We ran r2SCAN+U on Ag₂F₆NiSr (P2₁/c, monoclinic) and found that its computed lowest direct bandgap is 2.60 eV.